Calculated properties

| formula | symmetry | system | method | remark | result |
|---|---|---|---|---|---|
| a 4-atom Cu cluster on Pt(111) | - | unreacted with the surface | GGA-PBEsol | the same calculation in r2SCAN+rVV10 missed its lab check | energy of the heaped or upright form less the flat-lying form 0.83 eV |
| amorphous InGaZnO4 (cooled at 3 K/ps) | - | O atom (of those within 4 Å) whose 1s level changes most at interstitial H (charge -1) | r2SCAN ΔSCF | not checked against measurements; a learned potential made the glass; without the cell's charged background, about 0.2 eV higher per unit of positive charge; most sites include a lasting rearrangement of the glass; most sites probably have a lower form | ΔE_B(O 1s) relative to the O average in the defect-free film (mean of the 3 sites coordinated to 1 In, 1 Ga and 1 Zn) -0.42 eV; ΔE_B(O 1s) relative to the O average in the defect-free film (mean of the 3 sites coordinated to 1 In, 1 Ga and 2 Zn) -0.03 eV |
| wurtzite ZnO | P63mc | As on O's site, charge -1, no free-carrier scattering, averaged over directions | HSE06 (partly with r2SCAN force constants) + T-matrix and Boltzmann transport | the same calculation in r2SCAN missed its lab check on dopants that give free carriers; the defect's scattering is probably a little low | κ_ph (T = 300 K, n_def = 1 × 10¹⁷ cm⁻³) 54.1 W/m·K; κ_lat(300 K) at a defect concentration of 1×10¹⁸ cm⁻³ 53.2 W/m·K; lattice thermal conductivity at 300 K for a defect concentration of 1 × 10¹⁹ cm⁻³ 47.5 W/m·K; κ_L at 300 K with 1 × 10²⁰ defects/cm³ 30.9 W/m·K; 300 K lattice thermal conductivity at a defect density of 1E21 cm-3 12.9 W/m·K |
| gaseous WF | - | name: tungsten monofluoride | r2SCAN-D4//ωB97X-D3(BJ) | not checked against measurements; includes a large, rough spin-orbit shift | ionisation energy (vertical) 8.32 eV; adiabatic IP 8.09 eV |